Simulation summary

Task: estimate the LAK on r²SCAN geometries result for an O atom (bonded to 2 Ga and 1 Zn; 2.83 Å from the defect) at an O vacancy (charge +2; the missing O was bonded to 3 Ga; nearest metals Ga at 1.7 Å, Ga at 1.9 Å, Zn at 3.1 Å, Zn at 3.3 Å and Ga at 3.4 Å) in amorphous multicomponent oxide with In, Ga and Zn cations in a mole ratio of 1:3:2 (remark: such values missed their lab check; a learned potential made the glass; includes a lasting rearrangement of the glass; the sign means little, as η is near 1).
Answer: nuclear quadrupole coupling constant C_Q of ¹⁷O -3.47 MHz